DFT results

δ′-Ti2N by DFT (r2SCAN) → real part of the relative permittivity at 633 nm -0.18, imaginary relative permittivity (2nk) at 633 nm 21
Y3Mg3RhPt2 in P-62m by DFT (r2SCAN) → real part of the relative permittivity at 633 nm -6.1, imaginary relative permittivity (2nk) at 633 nm 13